DFT results

At the RPBE level, a tetragonal Y₂ZrN₃(001) slab (I4/mmm, #139) (remark: on (001), N next to Y, H to N) shows a final-state energy E_FS for NH₃ dissociation (adjacent fragments, RPBE) of -0.08 eV.